compound  space group  method  E_form [eV per atom]
triclinic Mn2Na3Si2O8  P1  DFT (PBE)  -2.08
orthorhombic vanadium ferrite  Imma  r2SCAN+U  -1.94